Computed values

Fe₂CaSiP, (100) thin film, t ≈ 8 Å, outermost Ca atoms replaced with Ba | PBEsol | net magnetic moment: 0.33 μB per atom
Al₅CuNi₆ (C2/m, no. 12) | PBEsol | density of states within about 0.4 eV of the Fermi level: 0.522 states/eV per atom
SnInAg (P2/m, no. 10), neutral In-on-Sn antisite (In_Sn), pure-element reservoirs, 24-atom supercell | optB88-vdW (remark: doubtful: it includes the strain energy of another functional's geometry) | formation energy: -0.13 eV
manganese aluminum (P4/mmm, no. 123) | PBEsol | volume: 12.7 Å³ per atom